DFT results

formula & symmetry & system & method & remark & result \\
\hline
ZB GaAs & - & fluorine atom occupying an arsenic lattice site, net magnetization 0 μB (q = +2), 1 μB (q = +1) & DFT-HSE06 & one charge is never the lowest (negative U); such energies were too low in their lab check & vertical optical emission energy, conduction band to defect, charge +2 before capture 0.21 eV; vertical optical transition energy for electron ionization at q = +1 1.12 eV; classical (Franck-Condon) emission energy for radiative hole capture at charge +1 0.23 eV; vertical valence-band-to-defect transition energy, initial charge +2 1.14 eV \\
dimerized Si(100) (2×1) with a monolayer of Cl, one on each dimer atom & - & N atom (in C6H18AlN3; bonded to 2 C and Al; one of 2 alike) of reacted Al(NMe2)3 (turned into C6H18AlClN3 (with Cl from the slab, on Si)), adsorbate coverage of 0.85 per nm² & r2SCAN on r2SCAN+rVV10 geometries & other products may be lower & ground-state QTAIM charge of N -1.51 e; net Bader charge of the core-ionized nitrogen atom, core-hole charge included -1.30 e; increase in the adsorbate's Bader electron population with the core hole (an overestimate of the charge transfer) 0.15; peak-to-peak variation of the initial-state nitrogen 1s shift among like atoms 0.06 eV \\
surface dissociation step SiCl$_2$I* + * → SiClI* + Cl* on Co/Si-terminated CoSi$_2$(110) & - & - & rev-vdW-DF2 & not checked against measurements & reaction energy for separately adsorbed reactants and products 0.13 eV \\
nitrogen substituting for oxygen near the interface of amorphous HfO$_2$ on amorphous InGaZn$_4$O$_7$ & - & 2.8 Å into the amorphous HfO2 from interface 2, at a site bonded to 3 Hf + 1 Zn, Fermi level at the VBM of amorphous InGaZn4O7, against N2 molecules and O2 molecules & DFT-HSE06 & one site in one model; includes a wider rearrangement of the stack; not converged with the cell's size; not checked against measurements & formation energy for a defect charge of +5 -4.92 eV; formation energy for a defect charge of +4 -3.01 eV; formation energy for a defect charge of +1 2.64 eV \\
C at the Σ11 (332)[1-10] symmetric tilt grain boundary in bcc W & - & interstitial, 1.06 solute atoms per nm² & PBEsol with spin–orbit coupling + Landauer transport & the same calculation in r2SCAN missed its lab check on pure metals' clean boundaries; the functionals differ widely on the added resistance; may not be converged & segregation-induced change in GB specific resistance -0.2 fΩ m²; specific resistance 1.77 fΩ m²; mean probability of electron backscattering at the interface 58.2 %; Landauer conductance per unit area 0.3289 ×10¹⁵ S/m² \\
gas-phase protolysis SiH(N(CH3)2)3 + HBr → SiHBr(N(CH3)2)2 + HN(CH3)2 & - & - & ωB97X-D3(BJ) & - & interatomic distance R(Si-Br) of the newly created bond in the first product 2.24 angstrom; Mayer bond order (MBO) of the newly formed Si–Br bond in the first product 1.07; Hirshfeld charge of Si in the first product 0.38 e; H-N distance (new bond, second product) 1.01 angstrom; BO_Mayer(H–N) of the new bond in product 2 0.98 \\
θ-Al2O3 & C2/m & Hf on Al's site next to N on O's site, charge -1, spin 1/2, on the Al site with 6 O at a mean 1.93 Å and the O site with 4 Al at a mean 1.93 Å, about Cs symmetry, nucleus: Al with 4 O at 1.75 to 1.80 Å, 2.98 Å from the atom with the most spin, mean of 2 alike & DFT-HSE06 & the isotropic part lacks core polarization & aluminum-27 A-tensor principal value closest to zero 24.9 MHz; intermediate-magnitude principal value of the ²⁷Al hyperfine tensor 25.9 MHz; largest-magnitude principal component of A(²⁷Al) 48.8 MHz \\
(111) surface of iridium with 25% of its fcc hollows occupied by oxygen in a 2×2 superstructure & - & O atom (bonded to C; one of 2 alike) of intact adsorbed Co(CO)3(NO), adsorbate coverage of 0.98 per nm² & r2SCAN ΔSCF on r2SCAN+rVV10 geometries & its lab check passed, but had no case like this; partly dissociated, with a bond stretched by over 18%; at best metastable, as a reacted form is lower & E$_B$(O 1s) (E$_F$ = 0, calibrated to one experimental line) 532.52 eV \\
a-InGaZnO$_4$ cooled at a rate of 270 × 10¹² K/s & - & O atom (of a hydroxyl; neighbours Ga at 1.93 Å (which has 4 O), Zn at 2.00 Å (4 O), Ga at 2.29 Å (5 O); H at 0.968 Å; 0.97 Å from the defect) at interstitial H (charge +1; as a hydroxyl; nearest metals Ga at 2.5 Å, Zn at 2.5 Å, Ga at 2.7 Å, Ga at 3.4 Å and In at 3.4 Å), broadening = 1 eV, energy calibrated to expt. ZnO peak & r2SCAN with half a core hole & such values missed their lab check; a learned potential made the glass & E$_{onset}$ (O K-edge, σ = 0.25 Mb) 534.59 eV; O K-edge XAS centroid (528–548 eV) 540.33 eV; energy of the 1st of 3 peaks in the oxygen K-edge X-ray absorption spectrum 538.4 eV; energy of the 2nd of 3 maxima in the oxygen K-edge X-ray absorption spectrum 541.8 eV; O K-edge XANES peak position (peak 3 of 3) 547.0 eV \\
Ni & No. 225 & substrate-free layer, 1.1 nm thick, parallel to the (110) plane, 9-layer slab at 300 K, current in the [001] direction & DFT-PBEsol & not checked against measurements & Sharvin conductance per unit width 19.4 G₀/nm; ballistic conductance per unit area 1.36 ×10¹⁵ S/m²; ballistic conductance per unit area relative to bulk 0.703; bulk-normalized conductivity (CRTA, same τ as bulk) 0.637; majority-spin fraction of the ballistic conductance 33 % \\
amorphous ternary oxide containing indium and zinc in a mole ratio of 2 to 1 & - & In atom (bonded to 5 O and 1 H; to 5 O without the defect; 2.12 Å from the defect) at an O vacancy holding one H (charge +1; as H on metal; the missing O was bonded to 3 In and 1 Zn; nearest metals In at 2.3 Å, In at 2.4 Å, In at 2.4 Å, Zn at 2.7 Å and In at 2.9 Å) & DFT-r2SCAN & such values missed their lab check, which had only other elements; a learned potential made the glass; the structure isn't a minimum in HSE06; includes a lasting rearrangement of the glass & ¹¹⁵In quadrupole coupling C_Q (eQV_zz/h) -176 MHz; quadrupolar asymmetry parameter η$_Q$ 0.09 \\
unmodified silver (111) & - & ordered monolayer of the carboxylic acid C7H5F9O2 (R-COOH → RCOO* + ½ H2, R = 1H,1H,2H,2H-perfluorohexyl), 1-molecule cell, 2.32 molecules/nm² & BEEF-vdW on rev-vdW-DF2 geometries & this kind of calculation missed its lab check; such changes were mostly too negative & work function shift relative to the uncoated surface -0.31 eV \\